The (110) surface of TiV2Ru2 (I4/mmm) was studied in r²SCAN, where its surface energy γ equals 2.71 J m⁻².
a Cu3Mn2TaO6(010) slab (C2/m) was studied in r²SCAN, where its surface energy γ equals 0.61 J m⁻².
Within r2SCAN+rVV10, a SrWO4(101) slab (I41/amd) is found to have a surface energy γ of 0.66 J m⁻².
Within r²SCAN, the (001) surface of Ba2Cd3O5 (C2/m) is found to have a surface energy γ of 0.80 J m⁻².
The (001) surface of SrTcO3 (Pnma) was studied in r²SCAN, where its surface energy γ equals 1.57 J m⁻².
a MoB2O6(001) slab (P21) was studied in r2SCAN+rVV10, where its surface energy γ equals 0.16 J m⁻².
a Cs3ZnCl5(310) slab (I4/mcm) was studied in r²SCAN, where its surface energy γ equals 0.18 J m⁻².
Within r2SCAN+rVV10, a BeSiP2(210) slab (Pna21) is found to have a surface energy γ of 1.29 J m⁻².
a MgNi4Th6N11(114) slab (Immm) was studied in r2SCAN+rVV10, where its surface energy γ equals 1.70 J m⁻².
a K2Ba5F12(2-10) slab (P1) was studied in r2SCAN+rVV10, where its surface energy γ equals 0.37 J m⁻².
The (106) surface of TiNbAl2 (Amm2) was studied in r²SCAN, where its surface energy γ equals 2.07 J m⁻².
an Ag2CrO4(113) slab (Fddd) (nonmagnetic calculation) was studied in r²SCAN, where its surface energy γ equals 0.37 J m⁻².